Calculated properties

| Formula | Space group | System | Theory | Result |
|---|---|---|---|---|
| Co1 Fe1 | Pm-3m, #221 | in shear on (110) along [1-11], other stresses relaxed | PBEsol | normal strain ε_n across the shear plane at γ = 1.4% 0.0 %; normal strain ε_n across the shear plane at γ = 3.5% 0.1 %; normal strain ε_n across the shear plane at γ = 7% 0.3 %; normal strain ε_n across the shear plane at γ = 10.5% 0.6 %; normal strain ε_n across the shear plane at γ = 14% 1.1 %; normal strain ε_n across the shear plane at γ = 16.2% 1.3 % |
| S2 W1 | P6₃/mmc, #194 | 2H polytype, in shear on (0001) along [2-1-10], other stresses relaxed | r2SCAN+rVV10 | normal strain ε_n across the shear plane at γ = 1.4% 0.0 %; normal strain ε_n across the shear plane at γ = 3.5% 0.3 %; normal strain ε_n across the shear plane at γ = 5.2% 0.6 %; normal strain ε_n across the shear plane at γ = 6.1% 0.8 %; normal strain ε_n across the shear plane at γ = 7% 1.0 %; normal strain ε_n across the shear plane at γ = 7.9% 1.2 % |